{"compound": "hexagonal Na7Ca3Mo6O25", "space_group": "P-6, hexagonal", "method": "r2SCAN+U", "remark": "the magnetic order is undecided", "net moment [μB per atom]": 0.02}
{"compound": "NaTi2Ta2N5", "space_group": "C2/m", "system": "(30-1) surface", "method": "r²SCAN", "surface energy [J/m²]": 1.18}
{"compound": "Mg38HgS39", "space_group": "P4", "method": "r²SCAN", "bulk modulus [GPa]": 74}
{"compound": "Tm6ZnSb2", "space_group": "P-62m", "system": "face: (0 0 1)", "method": "r²SCAN", "mean surface energy of the equilibrium shape [J/m²]": 1.07, "share of the equilibrium shape on its main form of face [%]": 39, "flatness of the equilibrium shape": 1, "elongation of the equilibrium shape": 1.1, "sphericity of the equilibrium shape": 0.97, "formation energy of a 5 nm particle [eV per atom]": -0.481}